formula, case, method, remark, "mean formation energy per adsorbate (1.1 per nm², against H2O(g) and H2(g)) [eV]", "mean formation energy per adsorbate (4.4 per nm², against H2O(g) and H2(g)) [eV]"
OH adsorbate layer on the Si termination of ZrSi2(021) (axis convention c < a < b), 0.92 nm² cell, r2SCAN+rVV10//rev-vdW-DF2, not checked against measurements, -1.59, -1.36